First-principles data

Formula & Symmetry & Case & Functional & Remark & Result \\
\hline
amorphous InGaZnO4 of low density (5.53 g/cm³) & - & O atom (bonded to 1 In, 1 Ga and 1 Zn; 2.93 Å from the defect) at an O vacancy with one H 3.2 Å away (charge -1; as H on metal; the missing O was bonded to 3 In and 1 Ga; the metals nearest to the vacant site are Zn at 1.4 Å, In at 1.8 Å, In at 2.3 Å, Ga at 3.0 Å and Ga at 3.5 Å) & HSE06 on r²SCAN geometries & such values missed their lab check; a learned potential made the glass; metals trap two of the electrons, and in HSE06 such forms are almost never as stable as charge +1; includes a lasting rearrangement of the glass & electric quadrupole coupling constant C_Q of the O-17 nucleus 4.77 MHz \\
amorphous In-Ga-Zn oxide (In:Ga:Zn = 2:1:1) & - & In atom (with a share of the trapped electrons; neighbours O at 2.19, 2.23, 2.25 and 2.26 Å; nearest metal Ga at 2.61 Å; 1.61 Å from the defect) at an O vacancy (charge 0; the missing O was bonded to 1 In and 2 Ga; nearest metals In at 1.6 Å, Ga at 1.7 Å, Ga at 2.2 Å, Zn at 3.4 Å and Zn at 3.5 Å) & DFT (r2SCAN) & a learned potential made the glass & gain ΔN$_{s}$ in sphere-integrated s-state occupation, referenced to the same atom in the defect-free system 0.14 \\
gallium zinc oxide (amorphous, 1 Ga per 1 Zn) & - & Zn atom (bonded to 4 O at 1.89 to 2.06 Å), defect-free, melt-quenched sample 8 & HSE06 on r²SCAN geometries & such values missed their lab check; a learned potential made the glass & QCC C_Q for Zn-67 15.9 MHz \\
amorphous HfO$_{2}$ at zero adsorbate coverage & - & ligand transfer O* + Htfac → O-H* + tfac* (tfac = trifluoroacetylacetonate), which hands tfac to a top Hf atom (originally bonded to 5 O), 1.19 nm² surface cell & RPBE//r²SCAN+rVV10 & not checked against measurements; one patch of a glass that a learned potential made & ΔE$_{ads}$ before reaction (negative if bound) -0.31 eV; E(product) − E(separated reactants) -1.42 eV \\
In-Ga-Zn oxide (amorphous, 1:3:2 metal atomic ratio) & - & O atom (bonded to 2 In and 2 Zn; 2.92 Å from the defect) at an O vacancy (charge +2; the missing O was bonded to 1 In, 2 Ga and 1 Zn; nearest metals In at 2.1 Å, Zn at 2.3 Å, Ga at 2.4 Å, Ga at 2.4 Å and In at 2.8 Å) & DFT (r2SCAN) & not checked against measurements; a learned potential made the glass; without the cell's charged background, about 0.2 eV higher per unit of positive charge; with the core hole its sign may differ & O 1s binding energy shift in the initial-state approximation, relative to the O mean in the pristine film -0.23 eV; initial-state O 1s core-level shift (CLS) from the same atom's binding energy in the pristine structure 0.29 eV \\
V_O with added S near the a-Al$_{2}$O$_{3}$/a-InGa$_{3}$Zn$_{2}$O$_{8}$ interface & - & 0.3 Å deep in a-InGa$_{3}$Zn$_{2}$O$_{8}$, measured from interface 1 & hybrid DFT (HSE06) & one site in one model; the passivant doesn't stay bonded at the defect; its depth differs with its charge & total spin magnetic moment (q = +6) 0.00 Bohr magnetons; shortest bond length of the S atom, to O, charge state +6 1.489 angstrom; partial charge of the sulfur atom from intrinsic atomic orbitals, charge state +6 1.70 e \\
Al(CH$_{3}$)F$_{2}$* dissociation into AlF$_{2}$* and CH$_{3}$* on the Al/Ru-terminated RuAl(110) surface & - & - & harmonic transition-state theory on optB88-vdW//rev-vdW-DF2 & the same calculation in rev-vdW-DF2 missed its lab check on barriers & base-10 logarithm of the forward reaction rate constant in s⁻¹ at 200 °C 12.3; base-10 logarithm of the forward reaction rate constant in s⁻¹ at 300 °C 12.3; base-10 logarithm of the forward reaction rate constant in s⁻¹ at 400 °C 12.4; log₁₀(k_−1/s⁻¹), reverse step, per site with θ = 1 for each reacting adsorbate, T = 300 °C 11.9; reactive sticking coefficient at 300 °C (log10) 0.0 \\
the aqueous cleavage of the Ga-As bond of Ga(OH)2(H2O)-AsH2 (a cluster model of GaAs) by water & - & 1 further explicit water, in pure water, hydrolysis & ωB97M-V/SMD//B3LYP-D4 & this method missed its lab check; includes the metal's uptake of water; the metal may hold too few waters & ΔG of TS2 relative to the separated reactants (Ga–O formation and Ga–As cleavage, 25 °C) 45.9 kJ mol⁻¹ \\
reaction NH* → H* + N* on Al/Co-terminated CoAl(110) precovered with 14.3 Al per nm² & - & surface cell area 0.91 nm² & rev-vdW-DF2 & not checked against measurements; the surface itself rearranges & ΔE of reaction with adsorbates at infinite separation -0.08 eV \\
a (100) superlattice of anatase TiO2 and GeO2 & - & 3 and 1 cation planes in turn, stress-free, space group Pmma, the ideal anatase cell's axes & r²SCAN+rVV10 & not checked against measurements & unit-cell edge length a 3.735 angstrom; b-axis length 3.768 angstrom; unit-cell edge length c 9.460 angstrom; volume per formula unit 33.29 Å^3 \\
amorphous In-Ga oxide (In:Ga = 1:1) & - & O atom (bonded to 3 Ga at 1.84 to 1.94 Å), defect-free, quenched sample 8 & HSE06 on r²SCAN geometries & such values missed their lab check; a learned potential made the glass & electric quadrupole coupling constant C_Q of the O-17 nucleus 4.92 MHz \\
layered hexagonal (held flat) AlN with Li on 8.33% of the cation sites and Si on 16.7% of the cation sites & - & stress-free, one quasi-random Al36Si8Li4N48 cell & HSE06 on r²SCAN+rVV10 geometries & not checked against measurements & valence band top measured from that of the wurtzite phase, using anion alignment -0.08 eV; CBM relative to wurtzite CBM (aligned at the anions) -0.15 eV \\
cubic Y$_{2}$O$_{3}$ & Ia$\bar{3}$, cubic & F$_{O}$-Zr$_{Y}$, charge state -2, at the Y site coordinated by 6 O at 2.25–2.33 Å & DFT (r2SCAN) & such values missed their lab check, which had only other elements; the ground state's spin is unsure & Y 3d XPS binding energy shift from the pristine host (initial-state approximation, one atom 2.1 Å away from the defect center) -0.45 eV; Y 3d XPS binding energy shift from the pristine host (initial-state approximation, one atom 2.3 Å away from the defect center) -0.32 eV; Y 3d XPS binding energy shift from the pristine host (initial-state approximation, one atom 3.0 Å away from the defect center) -0.58 eV; Y 3d XPS binding energy shift from the pristine host (initial-state approximation, one atom 3.9 Å away from the defect center) -0.32 eV; Y 3d XPS binding energy shift from the pristine host (initial-state approximation, one atom 4.0 Å away from the defect center) -0.61 eV; Y 3d XPS binding energy shift from the pristine host (initial-state approximation, one atom 4.2 Å away from the defect center) -0.25 eV \\
Hf1 O4 Zr1 & Cmmm, orthorhombic & Co$_{Hf}$ defect & hybrid DFT (HSE06) & - & shortest Co–O bond length, q = +3 1.75 angstrom; displacement of Co from the lattice site in charge state +3 0.28 angstrom; shortest Co–O bond length, q = +2 1.80 angstrom; displacement of Co from the lattice site in charge state +2 0.25 angstrom; shortest Co–O bond length, q = -1 2.01 angstrom; displacement of Co from the lattice site in charge state -1 0.00 angstrom \\
InP (F-43m) with Hg on 3.12% of the In sites (6.1×10²⁰ cm⁻³) & - & periodic array of neutral dopants, at the undoped r2SCAN+rVV10 lattice, no spin-orbit coupling & HSE06 on r²SCAN geometries & this method missed its lab check & calculated Δ(E$_{C}$ − E$_{V}$) on doping for the host-like band edges -0.098 eV \\
interstitial O near the interface of SiO2 on 4H-SiC(11-20) & - & 1.7 Å into the amorphous SiO2 from interface 1, bonded to 1 O + 1 Si at charge 0, bonded to 2 Si at charge -2 & DFT (r2SCAN) & one site in one model; its rebonding leaves an atom further out short of a bond; its depth differs with its charge; the same calculation in HSE06 missed its lab check & U_eff = E(q+1) + E(q−1) − 2E(q) at q = -1 1.52 eV \\
In-Ga-Zn oxide (amorphous, 10:1:1 metal atomic ratio) & - & O atom (bonded to 2 In and 1 Ga; 2.77 Å from the defect) at an O vacancy holding one H (charge -1; as H on metal; the missing O was bonded to 2 In and 1 Ga; nearest metals In at 1.6 Å, In at 2.1 Å, Ga at 2.4 Å, Zn at 3.6 Å and In at 3.9 Å) & HSE06 on r²SCAN geometries & such values missed their lab check; a learned potential made the glass; it may ionize in a larger cell; metals trap two of the electrons, and in HSE06 such forms are almost never as stable as charge +1 & electric quadrupole coupling constant C_Q of the O-17 nucleus -2.79 MHz \\
clean Ge(001)-(2×1) & - & reaction SnCl2(g) → SnCl2* (addition to dangling bonds; the Sn atom bridges the two sites) at neighbouring atoms of two dimers in one row (bare Ge and bare Ge), 2.56 nm² surface cell & transition-state theory on r²SCAN+rVV10 & this method missed its lab check on barriers; a barrierless path may exist; a lower path may exist; the saddle may be that of another motion & lg(k/s⁻¹), adsorbed state → TS, at 300 °C 8.3; lg(k/s⁻¹), adsorbed state → TS, at 400 °C 9.0; lg(k/s⁻¹), adsorbed state → TS, at 500 °C 9.5 \\
gas-phase reaction AlH2Me → AlHMe + H & - & - & a collision-limit estimate on ωB97M(2)//PBE0-D3(BJ) & not checked against measurements & log10 k$_{∞}$ (s⁻¹), upper bound, 200 °C -22.8; log10 k$_{∞}$ (s⁻¹), upper bound, 300 °C -15.9; log10 k$_{∞}$ (s⁻¹), upper bound, 400 °C -11.1 \\
gas-phase dissociative electron attachment e⁻ + WCl5(NEt2) → WCl4(NEt2) + Cl⁻ & - & - & B2GP-PLYP-D3(BJ)//ωB97X-D3(BJ) & not checked against measurements & reaction threshold energy from thermochemistry at 0 K -1.08 eV \\
a single W adatom on Pt(111) under 3% of biaxial compression & - & - & transition-state theory on r²SCAN+rVV10 & not checked against measurements; the program warned about an electronic state; the prefactor is assumed, and may be tenfold off & single-path hopping rate in the most favourable direction at 25 °C 9.3e+09 s⁻¹; single-path hopping rate in the most favourable direction at 100 °C 4.3e+10 s⁻¹; single-path hopping rate in the most favourable direction at 250 °C 2.7e+11 s⁻¹ \\
Ge4 S3 Se1 & P$\bar{1}$, triclinic & Ge-site vanadium, ordered alloy, Wyckoff position 2i, coordinated by 3 S at an average distance of 2.44 Å & r²SCAN+rVV10 & - & number of unpaired electrons in the +1 charge state 2; number of unpaired electrons in the 0 charge state 3; m$_{loc}$(V), q = +1, PAW-sphere projection 2.01 Bohr magnetons; m$_{loc}$(V), q = 0, PAW-sphere projection 2.49 Bohr magnetons \\
N penetration into Rh(100) & - & most weakly bound atom of a 10.4 atoms/nm² N adlayer (6 per cell), the rest remaining adsorbed, from its most stable subsurface site within 2.15 Å of the surface to its most stable site at a depth of 2.15–4.3 Å & r²SCAN+rVV10 + harmonic transition-state theory on rescaled rev-vdW-DF2 geometries and vibrations & not checked against measurements; a whole plane shifted sideways, so it may depend on the slab's size; metastable, as a structure with one of the layer's atoms under the surface lies lower & base-10 logarithm of the rate constant in s⁻¹ at 200 °C 4.2; base-10 logarithm of the rate constant in s⁻¹ at 300 °C 5.8; base-10 logarithm of the rate constant in s⁻¹ at 400 °C 6.9 \\
W solute at the fcc Ir Σ3 (111)[1$\bar{1}$0] STGB (coherent twin) & - & solute in place of Ir, solute density per area 5.21 nm⁻² & LAK + Landauer transport & the same calculation in r2SCAN missed its lab check on pure metals' clean boundaries; may not be converged & added area-specific resistance vs. the undoped boundary 0.347 fΩ m²; resistance-area product 0.446 fΩ m²; mean electron reflection probability 45.4 %; specific Landauer conductance (per unit area) 1.016 ×10¹⁵ S/m² \\
Zn on Hf's site near the interface of amorphous HfO2 on amorphous InGa3Zn2O8 & - & 2.5 Å into the amorphous HfO2 from interface 2, at a site bonded to 6 O & hybrid DFT (HSE06) & one site in one model; includes a wider rearrangement of the stack; involves a charge at which the stack's own anions bond to each other; this method missed its lab check & U_eff = E(q+1) + E(q−1) − 2E(q) at q = +2 0.76 eV \\
clean Cu$_{2}$O(111) & - & O atom (bonded to H and C, and to Cu of the surface; donating an H bond to O) of intact adsorbed EtOH, areal coverage of 0.81 per square nanometer & r²SCAN+rVV10 & another termination may be more stable; the surface is metastable, as it has a lower form; includes a rearrangement of the slab & O-H bond distance 0.99 angstrom; O-C bond distance 1.45 angstrom; adsorbate–substrate bond distance d(O–Cu) 1.92 angstrom; hydrogen-bond distance from the donated H to the O acceptor 1.87 angstrom; vertical distance above the highest heavy atom of the adsorbate-free surface 1.2 angstrom \\
4H-SiC & - & O$_{C}$-V$_{C}$, hexagonal and quasi-cubic C sites, net spin 0 μB at charge 0 and 1 μB at charge -1, metastable configuration at charge 0 & hybrid DFT (HSE06) & such values missed their lab check & lattice relaxation energy in charge state 0, starting from the relaxed structure of charge state -1 0.37 eV; Huang–Rhys S of the final charge state 0 after a vertical transition at the geometry of charge state -1 6.8; effective harmonic phonon energy of the q = 0 potential energy curve in the 0/-1 configuration coordinate diagram 48 meV; lattice relaxation energy in charge state -1, starting from the relaxed structure of charge state 0 0.32 eV; Huang–Rhys S of the final charge state -1 after a vertical transition at the geometry of charge state 0 6.0; effective harmonic phonon energy of the q = -1 potential energy curve in the 0/-1 configuration coordinate diagram 43 meV \\
monoclinic ZrO$_{2}$ & P2$_{1}$/c, monoclinic & Ru$_{Zr}$ defect, charge -1, spin 1/2, about C1 symmetry, nucleus: O with 1 Ru at 2.00 Å and 2 Zr at 2.05 to 2.08 Å, 2.0 Å from the atom with the most spin & r²SCAN on HSE06 geometries & in a test radical the isotropic part was over 25% off the all-electron value & ¹⁷O isotropic hyperfine coupling constant -1.56 MHz; ¹⁷O anisotropic hfi parameter (A∥ − a)/2 -4.97 MHz \\
rock salt Al0.75Sc0.25N with Mg on 8.33% of the cation sites and Zr on 8.33% of the cation sites & - & stress-free, one quasi-random Al28Sc12Zr4Mg4N48 cell & DFT (r2SCAN) & the same calculation in r2SCAN+rVV10 missed its lab check & total energy relative to the wurtzite structure 104.9 meV per formula unit \\
Ga at the Si site near the SiO$_{2}$-on-GaN polar-face interfaces & - & GaN(0001)/a-SiO$_{2}$, Ga face, interface 1, 2.0 Å into a-SiO$_{2}$, site coordinated by 4 O & DFT (r2SCAN) & one site in one model; the same calculation in HSE06 missed its lab check & thermodynamic charge-state transition energy (0/-1) from the valence band top of GaN 0.44 eV \\
Ni(111) (clean surface) & - & ordered monolayer of the phosphonic acid C11H25O3P (R-PO(OH)2 → RPO3H* + ½ H2, R = undecyl), molecular coverage 3.21 nm⁻², 1 per periodic cell & rev-vdW-DF2 & not checked against measurements; uncertain by about 0.2 μB & spin moment of the ferromagnetic slab after coating minus that before 0.1 μB per molecule \\
an As vacancy with added F near the interface of Al2O3 on In-terminated InAs(001) & - & 2.0 Å into the InAs from interface 1, the upper cation-terminated (001) face of InAs against Al2O3 & hybrid DFT (HSE06) & one site in one model; its depth differs with its charge & total spin magnetic moment (q = +1) 1 Bohr magnetons; shortest bond length of the F atom, to In, charge state +1 2.193 angstrom; partial charge of the fluorine atom from intrinsic atomic orbitals, charge state +1 -0.55 e; largest atomic Hirshfeld spin population, on In, charge state +1 0.45 Bohr magnetons \\